Ru(0001) (clean surface), surface Ru atom (bonded to 9 Ru, and to 2 O of the adsorbate; 0.1 Å above the adsorbate-free surface's top heavy atom; one of 2 alike) beside intact adsorbed RuO4, adsorbed at a surface density of 0.99 × 10¹⁴ per cm² / PBEsol ΔSCF on r2SCAN+rVV10 geometries (remark: its lab check passed, but had no case like this; partly dissociated, with a bond stretched by over 18%; at best metastable, as a reacted form is lower) / Ru 3d5/2 core-electron binding energy (CEBE) from EF on a scale anchored to one measured line: 280.23 eV / Ru 3d5/2 core-level shift with respect to the substrate line: 0.23 eV
β-Si3N4(0001) with 6.0 NH2/nm² and 6.0 NH/nm², band of the antisymmetric N-H stretch of NH2 bonded to Si (2 modes per cell) at the reacting site after the step N-H* + Hf(NEtMe)4 → N-Hf(NEtMe)3* + HNEtMe, simulation cell of 1.5 nm² / rev-vdW-DF2 (remark: the product may have lower forms) / average interatomic distance in the bonds that stretch: 1.022 Å
SF6(ads) on a-InGaZnO4, OH site density 6.9 /nm², adsorbed without dissociation, 0.86/nm² / r2SCAN+rVV10 (remark: one small patch, and a learned potential made the glass; the surface is metastable, as it has a lower form) / net charge of the adsorbed species by Bader partitioning: -0.04 e / vacuum level shift ΔE_vac due to adsorption: -0.05 eV
5-layer stack of WS2 in AbA BcB CbC AcA CbC stacking, stacking order: bottom → top, anions: uppercase / HSE06-D3(BJ) on r2SCAN+rVV10 geometries (remark: not checked against measurements) / electrostatic potential difference (vacuum above minus vacuum below): -47.4 mV / out-of-plane 2D polarization (positive upward): -0.420 pC/m
amorphous Ga2O3, Ga atom (bonded to 4 O; 2.54 Å from the defect) at interstitial H (charge -1; as H on metal; nearest metals Ga at 1.6 Å, Ga at 2.5 Å, Ga at 2.6 Å, Ga at 2.8 Å and Ga at 3.7 Å) / DFT-r2SCAN (remark: such values missed their lab check; a learned potential made the glass; usually not the lowest form at this charge; includes a lasting rearrangement of the glass) / ⁷¹Ga quadrupolar coupling constant C_Q: 20.4 MHz / electric field gradient asymmetry parameter: 0.33
WO(OH)Cl2* dissociation to WOCl2* + OH* on Si-terminated WSi2(112) (tetragonal phase) / RPBE//rev-vdW-DF2 (remark: this method puts whole depositions too far uphill; the surface itself rearranges) / reaction energy relative to isolated adsorbed species, without coadsorbate interactions: -0.81 eV
additional silicon atom in the amorphous Ti42C17N41 matrix, seeded in the largest open-volume sites and relaxed, site-averaged / DFT-r2SCAN (remark: not checked against measurements; a learned potential made the glass) / solution energy relative to bulk Si: 0.40 eV
the gas-phase dissociative electron attachment e⁻ + GaHBr2 → GaHBr⁻ + Br / B2GP-PLYP-D3(BJ)//ωB97X-D3(BJ) (remark: not checked against measurements) / 0 K thermochemical threshold energy: 1.74 eV
rhombohedral Sb2Te3, interstitial Ta atom (Ta(i)), using elemental reference phases for the atomic chemical potentials / rev-vdW-DF2 with HSE06 band edges (remark: an unsure finite-size correction; a lower state may be missing; not checked against measurements) / formation energy with the Fermi level at midgap: 1.95 eV / favored charge state for the Fermi level at the gap center: 1 e
TiN(111) terminated by a full O overlayer where the next N plane would sit, with one H per three O, bis(cyclopentadienyl)cobalt adsorbed, 0.93 nm² supercell, gas pressure 10 Pa / transition-state theory on optB88-vdW//r2SCAN+rVV10 (remark: not checked against measurements) / log10 θeq of the intact molecule at 250 °C, neglecting reactions: -4.4
dissociative ionization of gas-phase MoO2(OH) by electron impact to give MoO(OH)⁺ + O + 2e⁻ / B2GP-PLYP-D3(BJ)//ωB97X-D3(BJ) (remark: not checked against measurements) / 0 K thermochemical threshold energy: 14.38 eV
α-Al2O3, vacant Al site (VAl), overall spin moment 2 μB when the defect charge is +1, 3 μB when it is 0, metastable arrangement when it is 0 / HISS / mass-weighted atomic displacement between the relaxed +1 and 0 charge states: 4.95 amu^½ Å / maximum ionic displacement between the +1 and 0 charge states: 0.89 Å
gaseous AlCl(SMe)⁺, singlet, cation of: chloro(methanethiolato)aluminium / ωB97X-D3(BJ) / aluminum–chlorine distance: 2.006 Å / aluminum–sulfur distance: 2.088 Å / Cl–Al–S angle: 179 deg
near-interfacial (V_O + N) defect in the a-Al2O3/bixbyite In2O3(001) heterostructure, distance from interface 1 into the amorphous Al2O3: 0.1 Å / HISS (remark: one site in one model; a metastable level in HSE06; includes a wider rearrangement of the stack; the same calculation in HSE06 missed its lab check) / (+2/+1) charge-transition level measured from the valence-band top of bixbyite In2O3: 3.55 eV / (+1/0) charge-transition level measured from the valence-band top of bixbyite In2O3: 2.78 eV
La2Ni2I in P-6m2, r2SCAN structure / LAK (remark: without dispersion, so weakly bound layers or chains may lie too far apart) / resistivity–mean free path product for transport along a, constant-λ approximation: 17.0 ×10⁻¹⁶ Ω m² / ρ₀λ product along c (constant mean free path approximation): 56.3 ×10⁻¹⁶ Ω m² / resistivity × mean free path (constant MFP, based on direction-averaged conductivity): 22.1 ×10⁻¹⁶ Ω m²
the gas-phase oxidative addition RhCp + NH3 → RhH(NH2)Cp / CCSD(T)//ωB97X-D3(BJ) (remark: the same calculation in ωB97M-V missed its lab check on activation energies; its basis overbinds saddles with such heavy atoms, so the barrier is probably too low) / activation enthalpy at 298 K relative to the separated reactants on the singlet surface: -6.5 kJ mol⁻¹
rupture of the Si–N linkage of Si(NH2)(OH)2–NHSiH3 (a molecular model of silicon nitride) on reaction with the F⁻ ion in water, 3 additional explicit water molecules, 1 M etchant, associative mechanism / PBE0-D3(BJ)/SMD//B3LYP-D4 (remark: this method missed its lab check) / G_rel of the reactant complex (RC) at 25 °C, with the infinitely separated reactants set to zero: 14.6 kJ mol⁻¹ / free energy of the Si–F bond-forming transition state TS1 relative to the isolated reactants at 25 °C: 47.7 kJ mol⁻¹ / ΔG(INT1, adduct) at 25 °C relative to separated reactants: 37.8 kJ mol⁻¹ / Gibbs free energy of the second transition state (H transfer) relative to the separated reactants at 25 °C: 65.3 kJ mol⁻¹ / second-intermediate free energy referenced to the free reactants (adduct, 25 °C): 59.5 kJ mol⁻¹ / free energy of the H-transfer transition state TS3 relative to the isolated reactants at 25 °C: 61.5 kJ mol⁻¹
ZrB2 in P6/mmm, Zr migration by the vacancy mechanism, self-diffusion, rich limits set by the pure elements or spontaneous vacancies, ignoring other compounds / PBEsol on r2SCAN geometries (remark: the same calculation in r2SCAN missed its lab check; may not be converged with the cell's size; diffusion in real samples may be far faster) / activation energy of diffusion with equilibrium vacancies, Zr-rich: 11.96 eV / activation energy of diffusion with equilibrium vacancies, B-rich: 8.71 eV
bare W(110), reaction MoCl5 → MoCl4* + Cl* at a full inhibitor layer of 1,3-dimethylimidazol-2-ylidene (bound by IMe → C5H7N2* + ½ H2; 3.4 per nm²), less one molecule per cell,, 1.48 nm² cell / r2SCAN+rVV10 (remark: not checked against measurements) / adsorbed-product state energy with respect to the isolated reactants: -5.53 eV
(111)-oriented CuO with a clean surface, ligand transfer O* + NbF5 → O-NbF4* + F*, which hands F to a top Cu atom (originally bonded to 3 O), cell area 1.39 nm² / transition-state theory on r2SCAN+rVV10 (remark: not checked against measurements; a higher saddle may lie on the way; r2SCAN+rVV10 distorts this crystal's cell) / log10 of the first-order rate constant in s⁻¹ for reaction of the adsorbed reactant at 150 °C: 6.3 / log10 of the first-order rate constant in s⁻¹ for reaction of the adsorbed reactant at 250 °C: 7.4 / log10 of the first-order rate constant in s⁻¹ for reaction of the adsorbed reactant at 350 °C: 8.2
reaction Rh(hfac)(CO)2(g) + 7/4 O2(g) → Rh(s) + 5/2 CF2O(g) + 1/2 CO2(g) + 4 CO(g) + HF(g), hfac: hexafluoroacetylacetonate / ωB97M(2) with measured sublimation enthalpies (remark: the same calculation in ωB97M-V missed its lab check) / reaction enthalpy ΔH at T = 298 K: -5.45 eV
trivalent silicon defect bonded to three oxygen atoms near the SiO2/Si(001) interface in model 2, 2.6 Å into the amorphous SiO2 from interface 1, total charge 0, reaction: Si-H + HCl → Si-Cl + H2 / RPBE + transition-state theory with a kT/h prefactor (remark: one path at one site in one model; not checked against measurements) / log10 of the forward rate constant (s⁻¹) from the ZPE-corrected barrier at 125 °C: -13.1 / log10 of the forward rate constant (s⁻¹) from the ZPE-corrected barrier at 400 °C: -2.3 / log10(k_rev/s⁻¹) with zero-point energy correction at 125 °C: -15.9 / log10(k_rev/s⁻¹) with zero-point energy correction at 400 °C: -3.9
CaNi2Zn3 in P6/mmm, r2SCAN structure / LAK / mean Fermi velocity vF: 5.25 ×10⁵ m/s
φ-AgIn2 / PBEsol + Boltzmann transport (remark: the same calculation in r2SCAN missed its lab check) / electrical resistivity due to phonon scattering at 673 K, current along a: 21.4 μΩ·cm / electron-phonon resistivity at 673 K along [001]: 23.6 μΩ·cm / phonon-limited electrical resistivity at 673 K, averaged over directions: 22.1 μΩ·cm
single gas-phase pair of neutral Al and Co atoms, lowest electronic state found, relative to the separated-atom limit / scalar-relativistic LDA (remark: not checked against measurements) / V(r = 1 Å): 49.57 eV / V(r = 1.1 Å): 29.12 eV / V(r = 1.2 Å): 17.15 eV / V(r = 1.3 Å): 9.951 eV / V(r = 1.4 Å): 5.472 eV / V(r = 1.5 Å): 2.323 eV
a free-standing (001) film of 6 cation layers cut from monoclinic (P21/c) Hf0.5Zr0.5O2, Hf and Zr in alternate planes, with 1 × (O added as a peroxide) on each face per 27 Å² cell / r2SCAN+rVV10 (remark: not checked against measurements) / interlayer spacing between cation layers 1 and 2 (numbered from the surface with the higher vacuum level): 2.625 Å / interlayer spacing between cation layers 2 and 3 (numbered from the surface with the higher vacuum level): 2.625 Å / interlayer spacing between cation layers 3 and 4 (numbered from the surface with the higher vacuum level): 2.627 Å / interlayer spacing between cation layers 4 and 5 (numbered from the surface with the higher vacuum level): 2.635 Å / interlayer spacing between cation layers 5 and 6 (numbered from the surface with the higher vacuum level): 2.624 Å
CH2CHCH on the silicon-terminated PtSi(011) surface, Miller index referred to axes b < a < c / rev-vdW-DF2 / shortest adsorbate-to-substrate C–Si bond distance: 1.86 Å / maximum C-H bond length within the adsorbate: 1.11 Å / max. C-C bond length (adsorbate): 1.51 Å
methyl-functionalized amorphous SiO2 (model of SiOCH) with 2.8 Si-CH3/nm² and 1.4 OH/nm², reaction FC6H4NH2 → C6H5FN* + H* (by N-H scission, opening one of the surface's Si-O bonds), 1.45 nm² supercell, gas pressure 10 Pa / transition-state theory on rev-vdW-DF2//r2SCAN+rVV10 (remark: this method missed its lab check on sticking probabilities; one patch of a glass that a learned potential made; the slab may have a lower form) / Arrhenius activation energy referenced to the adsorbed state at 250 °C: 1.44 eV / log10 of the rate constant from the adsorbed state in s⁻¹ at 250 °C: -1.6 / log10 kr (reverse reaction, kr in s⁻¹) at 250 °C: 4.0 / log10 of the forward turnover frequency in s⁻¹ at 250 °C, neglecting the reverse reaction: -7.3
RuSi in Pm-3m, slip by 1/2[1-11] on (110) / LDA on r2SCAN geometries (remark: not checked against measurements) / γ-surface energy at the full slip vector, atoms relaxed only perpendicular to the slip plane: 1568 mJ/m²
wurtzite-type AlN with zinc substituted on 8.33% and silicon on 8.33% of the cation sites, Al40Zn4Si4N48 SQS (one configuration), (0001) film strained biaxially by -2%, homogeneous +P to -P or reverse switching through the layered hexagonal structure / DFT (LDA) (remark: the same calculation in r2SCAN+rVV10 missed its lab check; real films switch at far lower fields) / homogeneous-switching coercive field from the path's steepest slope, forward: 46.7 MV/cm / backward intrinsic coercive field (maximum-slope estimate from the switching path): 46.8 MV/cm
gas-phase dissociative electron attachment e⁻ + Zr(NHMe)(OMe)3 → Zr(OMe)3 + NHMe⁻ / B2GP-PLYP-D3(BJ)//ωB97X-D3(BJ) (remark: not checked against measurements) / 0 K thermochemical threshold energy: 3.55 eV
reaction Ru(C6H6)(chd)(g) + 6 Al(C2H5)3(g) → RuAl6(s) + 2 C6H6(g) + 17/2 C2H4(g) + 19/2 C2H6(g) + 1/2 H2(g), chd: 1,3-cyclohexadiene / ωB97M(2) with measured sublimation enthalpies and rev-vdW-DF2's formation energy of the solid (remark: the same calculation in ωB97M-V missed its lab check) / reaction enthalpy ΔH at T = 298 K: -1.90 eV